Calculated properties

* HfScZnAl3 intermetallic [R3m]: DFT-r2SCAN N(E) within ~0.4 eV of EF 0.570 states/eV per atom, formation energy referenced to the R-3m phases of Sc2ZnAl3 and Hf2ZnAl3 23.74 meV atom⁻¹
* CrZn6 intermetallic [I4/mmm], cadmium dopant on a zinc site (site 1 of 2), 1 in 24: DFT-r2SCAN N(E) within ~0.4 eV of EF 0.341 states/eV per atom, spin polarisation in the vicinity of the Fermi level -1.64 %, net spin magnetic moment per cell 0.180 μ_B, highest spin magnetic moment among all atomic sites 3.050 μ_B
* La2Ag3CuSn4 intermetallic [P-4m2], neutral missing tin atom (site 1 of 3), 30-atom cell: DFT-HSE06 N(E) within ~0.4 eV of EF 0.349 states/eV per atom
* strontium palladium platinum oxide (SrPdPt2O6) [Cmmm], neutral missing oxygen atom (4-fold site), 30-atom cell: DFT-PBEsol N(E) within ~0.4 eV of EF 0.199 states/eV per atom
* La4GeP2Se [P2/m], neutral missing lanthanum atom (next to 2 Ge, 3 P and 1 Se), 32-atom cell: DFT-r2SCAN N(E) within ~0.4 eV of EF 0.428 states/eV per atom
* Sr2Au3Sn4Ge [C222]: OFR2 N(E) within ~0.4 eV of EF 0.347 states/eV per atom
* Ti6InBi intermetallic [Pm-3], neutral antisite titanium on the indium sublattice, 32-atom cell: DFT-HSE06 N(E) within ~0.4 eV of EF 0.933 states/eV per atom
* lanthanum palladium silicide (LaPdSi) [I4_1md], gadolinium dopant on a lanthanum site, 25% Gd: PBEsol+U N(E) within ~0.4 eV of EF 0.663 states/eV per atom, spin polarisation in the vicinity of the Fermi level 2.52 %, net spin magnetic moment per cell 7.255 μ_B, highest spin magnetic moment among all atomic sites 6.928 μ_B
* cobalt copper silicide (Co2CuSi2) [P4/mbm], arsenic dopant on a silicon site, 1 in 12: DFT-HSE06 N(E) within ~0.4 eV of EF 0.207 states/eV per atom
* zirconium cobalt silicide (Zr3CoSi3) [C2/m]: DFT-HSE06 N(E) within ~0.4 eV of EF 0.386 states/eV per atom
* TiV5Sn2 intermetallic [P-4m2], germanium dopant on a tin site, 1 in 8: r²SCAN+SOC N(E) within ~0.4 eV of EF 1.274 states/eV per atom
* Ta4AlC3 [P63/mmc]: r²SCAN+D3(BJ) N(E) within ~0.4 eV of EF 0.298 states/eV per atom